crystal; system; theory; remark; log10 of the uptake selectivity for W(110) over Si3N4 (ratio of rates) at 250 °C; log10 of the uptake selectivity for W(110) over Si3N4 (ratio of rates) at 400 °C; log10 of the uptake selectivity for W(110) over Si3N4 (ratio of rates) at 550 °C
pristine W(110) compared with an amorphous Si3N4 surface carrying 4.3 NH2 and 4.3 NH groups per nm²; "initial uptake of WCl5 after the inhibitor bis(dimethylamino)dimethylsilane (100 Pa; a layer with a one-molecule gap in each cell wherever it stays), p_precursor = 10 Pa"; transition-state theory on rev-vdW-DF2//r2SCAN+rVV10 (no better than guessing on published processes); "this method missed its lab check on sticking probabilities; first steps on ideal surfaces, not a film's selectivity; one patch of a glass that a learned potential made; the slab has a lower form; this approach missed its lab check on selectivity; uptake on W(110) may be too high"; 0.0; 0.0; 0.0